Calculated properties

r2SCAN+rVV10 run on otherwise H-covered Ge(001) with a (2×1) reconstruction, reaction AlCl3(g) → AlCl2* + Cl* (dissociative adsorption) at the two atoms of one dimer (bare Ge and bare Ge), 2.56 nm² cell finished: new Al-Ge bond length in the product = 2.43 angstrom, new Cl-Ge bond length in the product = 2.20 angstrom
RPBE ΔSCF on r2SCAN+rVV10 geometries run on clean TiN(100) surface, W atom (in Cl4W; bonded to 4 Cl, and to N and Ti of the surface) of reacted WCl6 (split into Cl4W (on N and Ti) and 2 × Cl (on Ti)), coverage 0.86 per nm² (remark: not checked against measurements; other products may be lower; less sure for a transition metal in a compound) finished: XPS chemical shift of W 4f7/2 vs. W bonded to 6 Cl in WCl6(g) (adsorbate-free surface work function added) = -8.14 eV
r2SCAN+rVV10 run on a shorted capacitor of tetragonal (P4mm) PbZr0.5Ti0.5O3 (001) between O-ended IrO2(101) electrodes, 11 cation planes thick, ending in (Zr,Ti)O2, ordered alloy, rutile IrO2 strained to fit the film, abrupt single-domain model, at the interface that the polarization points away from (remark: not checked against measurements; the electrode is strained by up to 5.9%; an electrode reconstructed; the film reconstructed here) finished: film–electrode spacing, measured from the outermost cations to the first electrode plane = 1.85 angstrom, electrode rumpling (first atomic layer) = 0.26 angstrom, net Bader charge on the half of the electrode adjacent to the interface = 0.41 e/nm², mean O Bader charge (outermost O sites of the film) = -1.12 e, maximum O–cation rumpling at the film's termination (positive for O outward) = 1.17 angstrom
DD-PBE0 on HSE06 geometries run on wurtzite GaN (P63mc), complex formed by gallium-site boron and gallium-site manganese, charge +1, spin 3/2, about C1 symmetry, nucleus: Ga with 4 N at 1.93 to 2.00 Å, 3.25 Å from the atom with the most spin (remark: the isotropic part lacks core polarization) finished: isotropic hf interaction constant a of ⁶⁹Ga = 25.6 MHz, dipolar hyperfine coupling T(⁶⁹Ga) (A∥ = A_iso + 2T) = 1.59 MHz
HSE06 on r2SCAN geometries run on amorphous indium gallium oxide with an atomic In:Ga ratio of 2:1, O atom (bonded to 3 In and 1 Ga; 3.89 Å from the defect) at an O vacancy holding one H (charge +1; as H on metal; the missing O was bonded to 2 In and 1 Ga; nearest metals In at 1.9 Å, Ga at 2.0 Å, In at 2.5 Å, In at 3.4 Å and In at 3.4 Å) (remark: such values missed their lab check; a learned potential made the glass) finished: oxygen-17 quadrupolar coupling C_Q = -3.29 MHz
r2SCAN+rVV10 run on bulk crystalline ScF3 (Pm-3m), etch reaction ScF3(s) + 2 iPrOH(g) → ScF(OiPr)2(g) + 2 HF(g) finished: overall reaction energy, normalized per atom removed = 4.78 eV
HSE06 on r2SCAN geometries run on amorphous In-Ga oxide (In:Ga = 1:2), O atom (bonded to 3 Ga; 3.49 Å from the defect) at interstitial H (charge -1; as a hydroxyl; nearest metals Ga at 2.4 Å, In at 2.8 Å, Ga at 2.9 Å, Ga at 3.1 Å and Ga at 3.4 Å) (remark: such values missed their lab check; a learned potential made the glass; metals trap two of the electrons, and in HSE06 such forms are almost never as stable as charge +1) finished: oxygen-17 quadrupolar coupling C_Q = 6.27 MHz
r²SCAN run on α-quartz SiO2 (P3221), As on Si's site next to a vacancy of Si, in its lowest form at each charge (remark: the supercell may bias an open shell's anisotropy; depends on the cell's size; not checked against measurements) finished: rate of change of formation energy with (001) in-plane biaxial tensile strain at charge 0 = -69 meV/%, strain derivative of the defect formation energy for uniaxial stress along [100] (tensile strain positive), charge state 0, minimum over defect orientations = -92 meV/%, rate of change of the formation energy with uniaxial-stress tensile strain along [100], q = 0, highest value over orientations = 38 meV/%
r²SCAN run on In-Ga-Zn oxide (amorphous, 2:1:2 metal atomic ratio), Ga atom (neighbours O at 1.84, 1.85 and 1.86 Å; H at 1.62 Å; nearest metal Zn at 2.95 Å; 1.62 Å from the defect) at an O vacancy holding one H (charge +1; as H on metal; the missing O was bonded to 1 In, 1 Ga and 1 Zn; nearest metals Ga at 1.9 Å, Zn at 2.2 Å, Zn at 2.7 Å, In at 3.0 Å and Ga at 3.7 Å) (remark: not checked against measurements; a learned potential made the glass; without the cell's charged background, about 0.2 eV higher per unit of positive charge; with the core hole its sign may differ) finished: ΔEB(Ga 1s, initial state) with respect to the pristine-film Ga average = 0.51 eV, Ga 1s binding energy shift without final-state effects, relative to the same atom in the absence of the defect = 0.41 eV
a mean-field microkinetic model on r2SCAN+rVV10//rev-vdW-DF2 (worse than guessing on published processes) run on thermal atomic layer deposition of MoSi2 from Mo(C6H6)2 followed by SiH3Cl on the Mo/Si-terminated (110) surface of tetragonal MoSi2, doses: 10 Pa for 2 s then 100 Pa for 10 s, with 5 s purges (remark: this model missed its lab check; the model has no sink for the precursor's carbon, so any that stays limits growth; no growth of MoSi2; that may be false, as this functional puts deposition too far uphill) finished: net GPC (Mo, 100 °C) = 0.00 atoms/nm², net GPC (Si, 100 °C) = 0.00 atoms/nm²
r2SCAN ΔSCF on r2SCAN+rVV10 geometries run on pristine monoclinic ZrO2(-111), Al atom (bonded to 2 C and Cl, and to O of the surface) of intact adsorbed AlMe2Cl, coverage 0.75 per nm² (remark: not checked against measurements) finished: chemical shift of the aluminum 2p3/2 binding energy relative to aluminum bound to 2 C and Cl in vapour-phase dimethylaluminium chloride = -2.22 eV, initial-state contribution to the Al 2p3/2 core-level shift relative to Al bonded to 2 C and Cl in gaseous AlMe2Cl = -0.81 eV, Al 2p3/2 core-level shift, final-state (screening) term, referenced to Al bound to 2 C and Cl in gaseous Al(CH3)2Cl = -1.41 eV
r²SCAN run on an extra Au atom in amorphous Si3N4, charge +1, mean over cells (remark: a learned potential made the glass) finished: Bader charge of Au at the transition state of migration = 0.12 e, M_tot (migration transition state) = 0.0 Bohr magnetons, shortest interatomic distance to Au at the migration transition state = 2.16 angstrom, E_strain of the glass (transition state of migration) = 1.71 eV
r2SCAN+rVV10 with HSE06 band edges run on 2H-MoTe2 (P63/mmc), F on Te's site, with the pure elements as reservoirs (remark: not checked against measurements) finished: formation energy (EF = Eg/2) = -1.29 eV, energetically most favorable charge state, Fermi level halfway between VBM and CBM = 1 e
r²SCAN run on amorphous In-Ga-Zn oxide (In:Ga:Zn = 5:1:3), Zn atom (bonded to 4 O; 3.36 Å from the defect) at interstitial H (charge -1; as H on metal; nearest metals In at 1.8 Å, In at 2.0 Å, Zn at 2.5 Å, Zn at 2.7 Å and In at 2.9 Å) (remark: such values missed their lab check; a learned potential made the glass; usually not the lowest form at this charge) finished: ⁶⁷Zn NMR quadrupolar coupling parameter C_Q = -21.5 MHz, quadrupolar asymmetry = 0.45
r2SCAN on HSE06 geometries run on BN (F-43m), boron-site titanium, charge 0, spin 1/2, about D2d symmetry, nucleus: B with 4 N at 1.55 to 1.57 Å, 4.44 Å from the atom with the most spin, mean of 8 alike finished: CQ(¹¹B) = -0.12 MHz, Voronoi atomic spin population ρ = 0.000 electrons
ωB97M-V/SMD//B3LYP-D4 run on the second intermediate in the aqueous cleavage of the Si-O bond of Si(OH)F2-OSiH3 (a cluster model of SiO2) by HF, 6 further explicit waters, etchant at 1 mol/L, associative path; at this point: adduct finished: WBI(Si–O_leaving) = 0.42, central Si atomic charge (IAO) = 2.02 e, partial charge on the leaving oxygen from intrinsic atomic orbital analysis = -0.87 e
binary-encounter-Bethe (BEB) theory on Hartree-Fock orbitals with an ωB97M-V threshold run on gaseous ZnHI, name: hydridoiodozinc (remark: this method missed its lab check) finished: maximum total electron-impact ionization cross section = 8.71 Å²
HSE06 ΔSCF on r2SCAN+rVV10 geometries run on hydroxylated hexagonal La2O3(0001), with 10.0 OH per nm², O atom (in C7H12HfNO; bonded to H and Hf, and to La of the surface; accepting an H bond from O) of the adsorbed product of the step O-Hf(C5H5)(NMe2)2* + H2O → O-Hf(C5H5)(NMe2)(OH)* + HNMe2 (earlier: HfCp(NMe2)3 binds at O-H and loses NMe2 as HNMe2), coverage 0.83 per nm² (remark: its lab check passed, but had no case like this; one of several forms of this termination; the surface is metastable, as it has a lower form; the product may have lower forms; a little less sure, as it converged slowly) finished: O 1s binding energy (referenced to the vacuum level of the adsorbate-free surface, calibrated to one measured line) = 534.99 eV
r2SCAN+rVV10//rev-vdW-DF2 run on the reaction Ru(CO)4* → Ru(CO)3* + CO* on Al-terminated RuAl(100) precovered with 14.9 Al per nm², 1.07 nm² cell (remark: the same calculation in rev-vdW-DF2 missed its lab check on clean surfaces' barriers; the layer is metastable; the clean surface's value is doubtful) finished: change in apparent activation energy relative to the clean surface, both measured from the gas phase = -0.65 eV
r²SCAN run on ZrSi2 (Cmcm), C49 structure, axes c < a < b, in tension along [100], other stresses relaxed (remark: past the first instability in r2SCAN) finished: d(Si–Si) (most elongated Si–Si bond, tensile strain ε = 10%) = 2.707 angstrom, d(Si–Si) (most elongated Si–Si bond, tensile strain ε = 12.5%) = 2.735 angstrom, d(Si–Si) (most elongated Si–Si bond, tensile strain ε = 15%) = 2.764 angstrom, d(Si–Si) (most elongated Si–Si bond, tensile strain ε = 17.5%) = 2.793 angstrom, d(Si–Si) (most elongated Si–Si bond, tensile strain ε = 20%) = 2.824 angstrom, d(Si–Si) (most elongated Si–Si bond, tensile strain ε = 22.5%) = 2.858 angstrom
rev-vdW-DF2 run on atomic C adsorbed on Si-terminated tetragonal WSi2(112) precovered with 9.6 CO per nm², 1.24 nm² cell (remark: the surface itself rearranges; the layer rearranges into a lower form than its reference; an adsorbed state may be short-lived; the layer has a lower arrangement that the search missed; the search may have missed a lower arrangement of the layer; may include a further rebuilding of the surface; the layer is metastable) finished: sum of net atomic Bader charges over the adsorbate = -2.43 e, change in work function due to adsorption = -0.35 eV, highest-frequency harmonic mode of the adsorbate = 760 1/cm
HSE06 ΔSCF on r2SCAN+rVV10 geometries run on pristine β-Si3N4(0001), Ta atom (bonded to 5 Cl, and to N of the surface) of intact adsorbed TaCl5, coverage 0.67 per nm² (remark: its lab check passed, but had no case like this; the surface is metastable, as it has a lower form; partly dissociated, with a bond stretched by over 18%; its calibration, in a metal, may not carry over; less sure, as electrons probably drifted into a level that the hole pulls down; less sure for a transition metal in a compound) finished: Ta 4f7/2 binding energy (referenced to the vacuum level of the adsorbate-free surface, calibrated to one measured line) = 32.40 eV
PBEsol on HSE06 geometries run on zinc-blende InP (F-43m), C on P's site next to P on In's site, charge 0, spin 1/2, about Cs symmetry, nucleus: C with 1 P at 1.79 Å and 3 In at 2.32 to 2.35 Å, part of the defect, 3.82 Å from the atom with the most spin finished: ¹³C Fermi contact term a = 68.9 MHz, axial component b of the carbon-13 hyperfine tensor (A∥ = a + 2b) = 3.82 MHz, Voronoi atomic spin population ρ = 0.052 electrons
r²SCAN run on amorphous In-Ga-Zn oxide (In:Ga:Zn = 2:1:3), Ga atom (bonded to 4 O; 3.53 Å from the defect) at interstitial H (charge +1; as a hydroxyl; nearest metals In at 2.7 Å, In at 2.8 Å, Zn at 2.8 Å, Zn at 2.8 Å and Ga at 3.1 Å) (remark: not checked against measurements; a learned potential made the glass; includes a lasting rearrangement of the glass; without the cell's charged background, about 0.2 eV higher per unit of positive charge; with the core hole its sign may differ) finished: ΔEB(Ga 1s, initial state) with respect to the pristine-film Ga average = -0.43 eV, Ga 1s binding energy shift without final-state effects, relative to the same atom in the absence of the defect = -0.11 eV
r²SCAN run on rutile TiO2 (P42/mnm), Rh on Ti's site, net spin 3 μB at charge +2 and 2 μB at charge +1 (remark: depends on the cell's size; from an extrapolated curve; such barriers missed their lab check, and real ones can be far lower) finished: electron capture barrier from Marcus theory (initial charge state +2) = 0.87 eV
ωB97M-V/C-PCM//B3LYP-D4 run on the aqueous cleavage of the Ga-O bond of Ga(OH)2(H2O)-OSn(OH)3 (a cluster model of an oxide of In, Ga, Zn or Sn, such as IGZO or ITO) by oxalic acid, 3 further explicit waters, etchant at 1 mol/L, a path on which the metal first binds the new group (remark: this method missed its lab check; includes the metal's uptake of water; the metal may hold too few waters; forms with a further bridge, which can be much lower, were left out) finished: product-complex free energy at 25 °C, referenced to the free reactants = -124.1 kJ/mol
r²SCAN run on bixbyite Y2O3, complex formed by yttrium-site aluminum and yttrium-site hafnium, charge 0, C1 symmetry finished: interatomic distance d_Al–O from the defect Al, averaged over 3 adjacent O atoms = 1.826 angstrom, total spin moment m_spin = 1 Bohr magnetons
PBEsol run on OH-terminated α-Al2O3(0001) with 15.3 bridging OH nm⁻², band of the O-H stretch of hydrogen-bonded OH bonded to two Al and Ru (the lower in wavenumber of 2 such; one mode per cell) at the reacting site after the step O-H* + RuCp2 → O-Ru(C5H5)* + CpH, 1.4 nm² cell (remark: not checked against measurements; the product may have lower forms) finished: IR intensity per cell with the field normal to the surface = 12 km/mol
r2SCAN+rVV10 run on polar orthorhombic (Pca21) HfO2 with Ce on 12.5% of the cation sites, (001) film at -2% biaxial strain, one quasi-random Hf28Ce4O64 cell, uniform polarization reversal with oxygen crossing the cation planes, through Pbcm finished: transition-state cell volume normalised by the number of cation sites = 32.97 Å3, calculated Eg (at the transition state) = 2.27 eV
r2SCAN+rVV10 run on Mg,W-codoped polar orthorhombic HfO2 (Pca2₁) with 3.12% Mg and 3.12% W on the cation sites, stress-free, one quasi-random Hf30MgWO64 cell, single domain, axis 1 the long one and 3 along the polarization as counted from fluorite (remark: not checked against measurements) finished: elastic stiffness constant C11 = 383 GPa, elastic stiffness constant C22 = 405 GPa, elastic stiffness constant C33 = 396 GPa, elastic stiffness constant C23 = 129 GPa, elastic stiffness constant C13 = 109 GPa, elastic stiffness constant C12 = 146 GPa
HSE06 run on O monovacancy close to the am-Al2O3/beta-Ga2O3(-201) heterointerface, 1.4 Å into the amorphous Al2O3 from interface 1, at a site bonded to 3 Al (remark: one site in one model; a metastable level; this method missed its lab check; includes rebonding) finished: vertical level above valence band of β-Ga2O3 (charge +1 to 0) = 4.82 eV, energy gained by relaxing the defect in charge state 0 from the geometry of charge state +1 = 1.32 eV, vertical level above valence band of β-Ga2O3 (charge 0 to +1) = 1.89 eV, energy gained by relaxing the defect in charge state +1 from the geometry of charge state 0 = 1.60 eV, ΔQ = (Σ mi ΔR_i²)^½ between charge states +1 and 0 = 5.2 amu^½ Å
r2SCAN+rVV10//rev-vdW-DF2 run on reaction Al(C2H5)2(dmap)* → Al(C2H5)2* + dmap* on Al-terminated Ni2Al3(10-11), dmap: 1-dimethylamino-2-propoxide (remark: the same calculation in rev-vdW-DF2 missed its lab check) finished: energy barrier for the surface reaction from the adsorbed initial state = 0.60 eV, saddle-point energy with respect to the gaseous reactant = -1.46 eV